Computed values

At the r²SCAN level, Pt2CuAl in Cmmm shows a calculated density of 14.45 g/cm3, a mean distance to the closest neighbouring atom of 2.642 angstrom, an a-axis lattice constant of 5.610 angstrom, a lattice parameter b of 6.907 angstrom, a lattice parameter c of 2.852 angstrom and a shortest Pt nearest-neighbor distance of 2.642 angstrom.